crystal, symmetry, system, functional, remark, result, observed
barium iron tin oxide (BaFe₂SnO₆), P4/mmm, -, PBEsol, -, density 6.855 g/cm³; mean distance to the nearest neighbour 2.057 Å; lattice constant a 3.839 Å; lattice constant c 7.624 Å; mean distance from the Fe site to its 6 nearest neighbours 1.916 Å, -
ordered AuTa₀.₅Nb₀.₅S₃, Pmc2₁, -, PBE, -, density 6.433 g/cm³; mean distance to the nearest neighbour 2.388 Å; lattice constant a 3.590 Å; lattice constant b 12.28 Å; lattice constant c 10.08 Å; mean distance from the Au site to its 4 nearest neighbours 2.490 Å, -
CuGaBS4, I-4, -, PBE, -, density 3.628 g/cm³; mean distance to the nearest neighbour 2.048 Å; lattice constant a 4.824 Å; lattice constant c 10.71 Å; mean distance from the S site to its 3 nearest neighbours 2.183 Å, -
zinc-blende indium monoantimonide, -, +1% uniaxial strain along [110], PBE, -, density 5.353 g/cm³; mean distance to the nearest neighbour 2.874 Å; shortest distance from Sb to its first shell of neighbours 2.874 Å; longest distance from Sb to its first shell of neighbours 2.882 Å; mean transverse strain -0.271 %, "unstrained InSb (cubic, F-43m): density 5.789 g/cm³ (single crystal, 298 K)"
RuRhGa₂ intermetallic, Fm3̄m, -, PBEsol, -, density 10.68 g/cm³; mean distance to the nearest neighbour 2.589 Å; lattice constant a 5.978 Å; mean distance from the Rh site to its 8 nearest neighbours 2.589 Å, -
D03 Mn₃Ga, -, +0.5% biaxial strain in the (001) plane, PBE, not the ground state, density 8.176 g/cm³; mean distance to the nearest neighbour 2.492 Å; shortest distance from Mn to its first shell of neighbours 2.492 Å; longest distance from Mn to its first shell of neighbours 2.492 Å; strain normal to the (001) plane -0.863 %, "unstrained Mn3Ga (tetragonal, I4/mmm): density 7184 kg/m³ (300 K, from X-ray cell)"
yttrium scandium aluminum phosphide (YScAl₂P₄), R3̄m, -, PBEsol, -, density 3.605 g/cm³; mean distance to the nearest neighbour 2.575 Å; lattice constant a 3.693 Å; lattice constant c 72.94 Å; mean distance from the P site to its 6 nearest neighbours 2.621 Å, -
bismuth scandium oxide, R3m, -, r²SCAN, -, density 6.794 g/cm³; mean distance to the nearest neighbour 2.057 Å; lattice constant a 5.857 Å; lattice constant c 7.450 Å; mean distance from the Sc site to its 6 nearest neighbours 2.125 Å, -